Simulation summary

GaB$_3$As$_4$ (No. 44), at 3 GPa; GFN1-xTB (tight binding) (remark: doubtful: it relaxed to a cell whose proportions differ from the given one's by over 8%); volume per atom: 17.4 Å³ per atom
Nb$_3$ZrO$_8$ (No. 65); SevenNet-l3i5 (machine-learned potential); volume per atom: 10.8 Å³ per atom